Calculated properties

HSE gives iridium at the aluminum position (Ir_Al) in wurtzite AlN (charge -2, spin 1, about C3v symmetry, nucleus: Ir with 4 N at 2.03 to 2.25 Å, part of the defect and with the most spin) (remark: transition-metal guests' couplings missed their lab check; much of the isotropic part may be the PAW potential's error; the PAW potential made test molecules' isotropic parts too large; the orbital term is left out, and may be large; the isotropic part lacks core polarization; in a test radical the isotropic part was over 25% off the all-electron value) an isotropic hyperfine constant a_iso of iridium-193 of -45.3 MHz.